Computed values

PET-OMat-S (machine-learned potential) run on tetragonal AgAu2N (space group P4/mmm), (001) biaxial strain, ε = +0.5% finished: E_strain = 0.689 meV atom⁻¹, mean in-plane stress (negative in compression) = 1.082 GPa
r2SCAN+D3(BJ) run on trigonal W2SSeTe2 (space group P3m1), +3% (0001) biaxial strain, out-of-plane dimension fixed finished: E_strain = 24.66 meV atom⁻¹, mean in-plane stress (negative in compression) = 5.671 GPa
PBE+D3(BJ) run on rhombohedral Zn2PBr (space group R3m), applied [11-20]–[1-100] shear of +3.38% finished: E_strain = 2.133 meV atom⁻¹, tangential stress = 0.908 GPa
LDA run on monoclinic FeNbSe4 (space group Cm), (100) biaxial strain, ε = -0.5% (remark: doubtful: it includes the strain energy of another functional's geometry) finished: E_strain = -0.124 meV atom⁻¹
rigid-ion Morse (force field) run on tetragonal Ba2TiSnO6 (space group P4/mmm), (001) biaxial strain, ε = +1.6% finished: E_strain = 5.321 meV atom⁻¹, mean in-plane stress (negative in compression) = 3.861 GPa
LDA run on In3AlP2As2 (space group Cm), +4.5% biaxial strain in the (100) plane, other dimensions held finished: E_strain = 46.83 meV atom⁻¹, mean in-plane stress (negative in compression) = 6.047 GPa
PET-MAD-S 1.6 (machine-learned potential) run on Ag3Cu3Bi2 (space group Pmm2), +3% biaxial strain in the (001) plane, other dimensions held finished: E_strain = 14.42 meV atom⁻¹, mean in-plane stress (negative in compression) = 3.583 GPa
MACE-MPA-0 (machine-learned potential) run on cubic barium titanium oxide (space group Pm-3m), (001) biaxial strain, ε = +2% finished: E_strain = 9.329 meV atom⁻¹, mean in-plane stress (negative in compression) = 5.470 GPa
PBE run on monoclinic GaAlO3 (space group Cm), (001) biaxial strain, ε = +2.25% (remark: doubtful: it includes the strain energy of another functional's geometry) finished: E_strain = 0.357 meV atom⁻¹
CHGNet 0.3.0 (machine-learned potential) run on In2PAs (space group Cm), +0.8% biaxial strain in the (001) plane finished: E_strain = 0.426 meV atom⁻¹, mean in-plane stress (negative in compression) = 0.274 GPa
PET-OMat-S+D3(BJ) (machine-learned potential) run on InGaSeTe (space group P3m1), +3.6% shear strain between [11-20] and [1-100] finished: E_strain = 2.636 meV atom⁻¹, tangential stress = 0.798 GPa
PET-OMat-S (machine-learned potential) run on trigonal ZrTa5C6 (space group P-3m1), uniaxial strain ∥ [11-20]: -1% finished: E_strain = 1.512 meV atom⁻¹, uniaxial stress (tension positive) = -4.240 GPa
Stillinger-Weber (force field) run on WMo2S4TeSe, isolated sheet, in-plane ε_xx = ε_yy = +3% finished: E_strain = 19.62 meV atom⁻¹, mean normal membrane stress (tension positive) = 3.231 N/m
GFN1-xTB (tight binding) run on orthorhombic ordered Ge0.3Si0.7 (space group Imm2), (001) biaxial strain, ε = +0.8% finished: E_strain = 1.088 meV atom⁻¹, mean in-plane stress (negative in compression) = 0.949 GPa
PET-OMAD-S (machine-learned potential) run on orthorhombic Ta3NbWMo3 (space group Cmm2), (001) biaxial strain, ε = -0.5% finished: E_strain = 0.703 meV atom⁻¹, mean in-plane stress (negative in compression) = -1.328 GPa
PET-MAD-S 1.6 (machine-learned potential) run on rhombohedral AsRuO3 (space group R3m), +1.6% (0001) biaxial strain, out-of-plane dimension fixed finished: E_strain = 6.334 meV atom⁻¹, mean in-plane stress (negative in compression) = 4.618 GPa